Computed values

pristine amorphous Al2O3, etch step CH3Cl(g) → CH3 (on 1 O) + Cl (on 1 Al), with the surface's O-Al and O-Al formed, and O-Al parted (CH3Cl breaking its C-Cl bond), 1.11 nm² supercell
functional: HSE06-D3(BJ)//r2SCAN+rVV10
remark: not checked against measurements; one patch of a glass that a learned potential made
adsorption energy before reaction (negative if bound): -0.83 eV
reaction energy (from the separated reactants to the product): -1.63 eV